{"compound": "clean NiAl(110)", "system": "C atom (bonded to 3 H and N; one of 4 alike) of intact adsorbed SiH2(NMe2)2, adsorbed at an areal density of 1.08/nm²", "method": "RPBE ΔSCF on r²SCAN+rVV10 geometries", "remark": "not checked against measurements; the hole is probably overscreened in this small cell", "core-level C 1s binding-energy shift (relative to C bonded to 3 H and N in gaseous SiH2(NMe2)2, after adding the adsorbate-free surface's work function) [eV]": -0.40}
{"compound": "α-cristobalite SiO₂(101) surface with 4.9 single silanol groups per nm²", "system": "band of the O-H stretch of hydrogen-bonded OH bonded to Si (one mode per cell) at the reacting site after the step Hf-O-H* + SiH3(NiPr2) → Hf-O-SiH3* + HNiPr2 (earlier: HfCl4 binds at O-H and loses Cl as HCl, then H2O replaces the grafted group's Cl with OH, releasing HCl (three times)), in-plane cell area of 1.6 nm²", "method": "PBEsol", "remark": "such values missed their lab check in r2SCAN+rVV10; the product may have lower forms", "harmonic wavenumber [cm-1]": 3141}
{"compound": "a single Ni adatom on monolayer MoS2 under 1.5% of biaxial tension", "method": "transition-state theory on r²SCAN+rVV10", "remark": "this method missed its lab check on barriers", "rate per path of hopping in the easiest direction (25 °C) [s⁻¹]": 0.013, "rate per path of hopping in the easiest direction (100 °C) [s⁻¹]": 11, "rate per path of hopping in the easiest direction (250 °C) [s⁻¹]": 24000, "rate per path of hopping in the easiest direction (400 °C) [s⁻¹]": 1.7e+06}
{"compound": "wurtzite zinc oxide", "space_group": "P6₃mc", "system": "point defect N_O, charge +2, spin 1/2, about Cs symmetry, nucleus: Zn with 3 O at 1.95 to 1.96 Å and 1 N at 2.13 Å, 2.13 Å from the atom with the most spin, mean of 2 alike", "method": "DD-PBE0 on HSE06 geometries", "remark": "this charge is never the stable one; the isotropic part lacks core polarization", "isotropic ⁶⁷Zn hyperfine coupling a [MHz]": 23.3, "axial ⁶⁷Zn hyperfine coupling b (A∥ = a + 2b) [MHz]": 4.64}
{"compound": "gas-phase DEA pathway from Rh(CO)₃(NO) to the fragment anion NO⁻ and its neutral counterpart Rh(CO)₃", "method": "ωB97M-V//ωB97X-D3(BJ)", "remark": "not checked against measurements; the double hybrid and the other functionals disagree", "thermochemical threshold energy at 0 K [eV]": 1.02}
{"compound": "Al(N(CH₃)₂)3* + TaI₅* → Al(N(CH₃)₂)3I* + TaI₄* on the Al-terminated Al₃Ta(110) surface", "method": "harmonic transition-state theory on rev-vdW-DF2", "remark": "this method missed its lab check on barriers", "log10 of the forward rate constant in s⁻¹ (200 °C, per site at unit coverages)": 1.9, "log10 of the forward rate constant in s⁻¹ (300 °C, per site at unit coverages)": 3.8, "log10 of the forward rate constant in s⁻¹ (400 °C, per site at unit coverages)": 5.2, "log10 of the backward rate constant in s⁻¹ (300 °C, per site at unit coverages)": -2.0}
{"compound": "MoCl₄* + B* → MoCl₃* + BCl* on Mo(110) predosed to 23.2 B per nm²", "system": "in-plane cell area 1.12 nm²", "method": "harmonic transition-state theory on rev-vdW-DF2", "remark": "this method missed its lab check on clean surfaces' barriers; an adsorbed state may be short-lived; the barrier may be too high, as the path starts above the reactants' lowest state; may be too fast, as any rise to the separated fragments isn't counted", "log10 of the forward rate constant in s⁻¹ (200 °C, per site at unit coverages)": 3.1, "log10 of the forward rate constant in s⁻¹ (300 °C, per site at unit coverages)": 4.9, "log10 of the forward rate constant in s⁻¹ (400 °C, per site at unit coverages)": 6.2}
{"compound": "GaN(0001), with three Cl for every four top Ga atoms", "system": "etch step *GaCl2 + *N + HF(g) + H2O(g) → *GaCl2-F + *N-H + H2O(g) (HF splitting its H-F bond over GaCl2 and N, with H2O as the proton's relay), surface area of 1.05 nm² per cell", "method": "ωB97M-V//r²SCAN+rVV10", "remark": "not checked against measurements; a higher saddle may lie on the way; other bonds change too; the polar slab has an unscreened field; the product isn't quite the equation's; the saddle covers only a later part of the step; the saddle covers only part of the step", "reverse barrier (from the adsorbed products) [eV]": 1.43}
{"compound": "alpha-arsenic telluride", "system": "point defect Na_As, 4i Wyckoff site, 3 Te neighbours, mean distance 2.66 Å, most favourable growth conditions, Δμ_Na = -1.83 eV and Δμ_As = 0 eV relative to the elemental phases", "method": "r²SCAN+rVV10 with HSE06 band edges", "remark": "a lower state may be missing; not converged with the cell's size; the defect may not keep this charge in a larger cell; not checked against measurements", "formation energy with Fermi level at valence band top (charge +1) [eV]": 1.12}
{"compound": "gas-phase dissociation Mo(iPrCp)H → MoH + iPrCp", "method": "B2GP-PLYP-D3(BJ)//ωB97X-D3(BJ)", "remark": "not checked against measurements; a ground state's spin is unsure", "bond dissociation energy at 0 K [eV]": 3.37}
{"compound": "gas-phase silylation Pt(CH3)2(cod) + SiH4 → Pt(SiH3)(CH3)(cod) + CH4", "system": "cod: 1,5-cyclooctadiene", "method": "transition-state theory with Eckart tunneling on ωB97M-V//ωB97X-D3(BJ)", "remark": "not checked against measurements", "log10 of the reaction probability per collision (100 °C, high-pressure limit)": -14.6, "log10 of the reaction probability per collision (200 °C, high-pressure limit)": -12.6, "log10 of the reaction probability per collision (300 °C, high-pressure limit)": -11.2, "log10 of the reaction probability per collision (400 °C, high-pressure limit)": -10.2}
{"compound": "gaseous Ni(OH)(acac)", "system": "name: (acetylacetonato)(hydroxo)nickel", "method": "ωB97X-D3(BJ)", "shortest Ni-O distance (center to ligand) [Å]": 1.762, "longest Ni-O distance (center to ligand) [Å]": 1.954, "smallest O-Ni-O angle [degrees]": 95, "largest O-Ni-O angle [degrees]": 157}
{"compound": "Si(100)-(2×1), with one Cl on each dimer atom versus amorphous SiO2 with 4.1 OH per nm²", "system": "initial uptake of GeCl4 with no inhibitor, precursor at 10 Pa", "method": "transition-state theory on HSE06-D3(BJ)//r²SCAN+rVV10 (no better than guessing on published processes)", "remark": "r2SCAN+rVV10 missed its lab check on sticking probabilities; first steps on ideal surfaces, not a film's selectivity; one patch of a glass that a learned potential made; the limits are for a further step that takes 1 s or no time; the reference surface relaxed to a lower form; the slab has a lower form; this approach missed its lab check on selectivity; uptake on Cl-terminated Si may be too high; uptake on SiO2 may be too high", "lower limit of log10 of the uptake rate on Cl-terminated Si over that on SiO2 (400 °C)": -18.2, "lower limit of log10 of the uptake rate on Cl-terminated Si over that on SiO2 (500 °C)": -17.5, "lower limit of log10 of the uptake rate on Cl-terminated Si over that on SiO2 (600 °C)": -16.9, "upper limit of log10 of the uptake rate on Cl-terminated Si over that on SiO2 (400 °C)": -10.8, "upper limit of log10 of the uptake rate on Cl-terminated Si over that on SiO2 (500 °C)": -9.3, "upper limit of log10 of the uptake rate on Cl-terminated Si over that on SiO2 (600 °C)": -8.1}
{"compound": "gas-phase ion-pair formation e⁻ + CH2NHMe → CH3NHCH⁺ + H⁻ + e⁻", "system": "parent molecule: methylaminomethyl radical", "method": "PBE0-D3(BJ)//ωB97X-D3(BJ)", "remark": "not checked against measurements", "thermochemical threshold energy at 0 K [eV]": 10.23}
{"compound": "amorphous Al2O3 with 7.2 OH per nm²", "system": "reaction O-H* + SnCl4 → O-SnCl3* + HCl, 1.11 nm² cell, gas at 10 Pa", "method": "transition-state theory on rev-vdW-DF2//r²SCAN+rVV10", "remark": "this method missed its lab check on sticking probabilities; one patch of a glass that a learned potential made; other bonds change too; the adsorbed product is no minimum; the products lie above the transition state; the slab has a lower form", "log10 of the net rate per site in s⁻¹, ignoring competing reactions (150 °C)": 3.5, "log10 of the net rate per site in s⁻¹, ignoring competing reactions (250 °C)": 3.4, "log10 of the net rate per site in s⁻¹, ignoring competing reactions (350 °C)": 2.9, "log10 of the net rate per site in s⁻¹, ignoring competing reactions (450 °C)": 2.4}
{"compound": "reaction ZrCl(OH)(g) + e⁻ → Zr(OH)⁺(g) + Cl⁻(g) + e⁻", "method": "ωB97M-V//ωB97X-D3(BJ)", "remark": "not checked against measurements; a ground state's spin is unsure", "thermochemical threshold energy at 0 K [eV]": 7.75}